{"formula": "Ni4Cu3In3", "sg": "P-3m1", "case": "Au substituting for Cu (6-fold site), 1 in 9", "xc": "BLYP", "remark": "doubtful: it includes the strain energy of another functional's geometry", "substitution energy [eV]": -0.01}
{"formula": "SrPbCuO₃", "sg": "C2/c", "xc": "r2SCAN meta-GGA", "density of states within about 0.4 eV of the Fermi level [states/eV per atom]": 0.144}
{"formula": "HfZrNb2N4", "sg": "P3m1", "case": "(11-20) surface, 6.1 Å film", "xc": "DFT (PBEsol)", "surface energy [J/m²]": 2.68}
{"formula": "Fr₂AgInCl₆", "sg": "Fm-3m", "case": "Cl-site Br, substitution level 1/24", "xc": "DFT (PBEsol)", "substitution energy [eV]": 0.31}